Computed values

amorphous phase of InGaZnO₄ (270 K/ps quench), In atom (with a share of the trapped electrons; neighbours O at 2.11, 2.18, 2.19, 2.44 and 2.58 Å; nearest metal Ga at 2.72 Å; 1.71 Å from the defect) at an O vacancy (charge 0; the missing O was bonded to 2 In and 1 Ga; nearest metals Ga at 1.6 Å, In at 1.7 Å, In at 2.5 Å, In at 3.5 Å and In at 3.5 Å) / LAK ΔSCF on r2SCAN geometries (remark: not checked against measurements; a learned potential made the glass) / core-level In 3d binding-energy shift (relative to its element's mean in the defect-free film): -0.03 eV
gaseous NH3, name: ammonia / binary-encounter-Bethe (BEB) theory on Hartree-Fock orbitals with an ωB97M-V threshold (remark: not checked against measurements) / total electron-impact ionization cross section at 100 eV: 3.03 Å² / total electron-impact ionization cross section at 200 eV: 2.46 Å² / total electron-impact ionization cross section at 500 eV: 1.47 Å² / total electron-impact ionization cross section at 1000 eV: 0.894 Å²
an isolated pair of neutral I and Pt atoms, lowest electronic state found, relative to the separate atoms / scalar-relativistic CCSD(T) (remark: not checked against measurements) / interaction energy (1.1 Å apart): 216.8 eV
amorphous In-Zn-O with In:Zn = 2:1, O atom (bonded to 3 In and 1 Zn; 3.64 Å from the defect) at interstitial H (charge -1; as a hydroxyl; nearest metals Zn at 2.6 Å, In at 2.7 Å, In at 2.8 Å, Zn at 2.9 Å and In at 3.1 Å) / r2SCAN (remark: such values missed their lab check; a learned potential made the glass; it may ionize in a larger cell; metals trap two of the electrons, and in HSE06 such forms are almost never as stable as charge +1; the sign means little, as η is near 1) / quadrupole coupling C_Q of ¹⁷O: -2.25 MHz / field-gradient asymmetry η: 0.92
β-Ga₂O₃ in C2/m, mercury-for-gallium substitution (Hg_Ga), Ga site surrounded by 6 O atoms averaging 2.00 Å away, m_tot(q = 0) = 1 μB, m_tot(q = -1) = 0 μB / HISS (remark: the host also self-traps holes; such barriers missed their lab check, and real ones can be far lower) / Marcus capture barrier (hole capture at charge -1): 0.20 eV
wurtzite GaN, hydrogen–vacancy defect pair (Hᵢ–V_Ga), charge +1, spin 3/2, about Cs symmetry, nucleus: Ga with 4 N at 1.93 to 1.95 Å, 1.94 Å from the atom with the most spin / PBEsol on HSE06 geometries (remark: a state with opposed spins is lower; the ground state is unsure) / quadrupole coupling eQVzz/h of ⁶⁹Ga: 10.2 MHz / net spin on the atom (in its Voronoi cell): -0.001 electrons
amorphous In-Zn oxide (In:Zn = 1:3), Zn atom (bonded to 4 O; 3.84 Å from the defect) at an O vacancy (charge 0; the missing O was bonded to 2 In and 2 Zn; nearest metals Zn at 1.5 Å, In at 1.9 Å, In at 2.4 Å, Zn at 2.6 Å and Zn at 3.0 Å) / r2SCAN (remark: not checked against measurements; a learned potential made the glass; it may ionize in a larger cell; includes a lasting rearrangement of the glass; with the core hole its sign may differ) / initial-state Zn 1s binding-energy shift (relative to its element's mean in the defect-free film): -0.05 eV / initial-state Zn 1s binding-energy shift (relative to the same atom without the defect): -0.10 eV
orthorhombic LuAl in Pbcm, r2SCAN cell and atomic positions, with b > a > c / PBEsol / product ρλ of resistivity and mean free path (constant mean free path, along a): 27.6 ×10⁻¹⁶ Ω m² / product ρλ of resistivity and mean free path (constant mean free path, along b): 26.9 ×10⁻¹⁶ Ω m² / product ρλ of resistivity and mean free path (constant mean free path, along c): 14.3 ×10⁻¹⁶ Ω m² / product ρλ of resistivity and mean free path (constant mean free path, from the conductivity's mean over directions): 20.9 ×10⁻¹⁶ Ω m²
gas-phase dissociation GaH(NEtMe)⁺ → Ga(NEtMe) + H⁺ / ωB97M-V//ωB97X-D3(BJ) (remark: not checked against measurements) / dissociation energy at 0 K: 8.46 eV
reaction Ru(EtCp)(dmpd)* → Ru(CH3C(CH)CHC(CH2)CH3)(EtCp)* + H* on Ru(0001) precovered with 1.3 dmpd per nm², 1.59 nm² cell, dmpd: 2,4-dimethylpentadienyl / RPBE//rev-vdW-DF2 (remark: the reactant is unbound in this method, so this means little) / activation barrier from the adsorbed reactant: 1.77 eV
CuAu-ordered GaAlAs₂, molybdenum at an interstitial site (Moᵢ), ordered alloy, under the most favorable growth conditions for the defect, Δμ_Mo = -0.13 eV relative to the elemental phase / r2SCAN with HSE06 band edges (remark: a lower state may be missing; the defect may not keep this charge in a larger cell; not checked against measurements) / formation energy with Fermi level at valence band top (charge -1): 5.87 eV
orthorhombic HfO₂ in Pca2₁, oxygen vacancy (V_O), charge -1, spin 1/2, on the O site with 4 Hf at a mean 2.18 Å, about C1 symmetry, nucleus: Hf with 6 O at 2.05 to 2.23 Å, 3.22 Å from the atom with the most spin / DD-PBE0 on HSE06 geometries (remark: the electron may be partly the host's own) / net spin on the atom (in its Voronoi cell): 0.124 electrons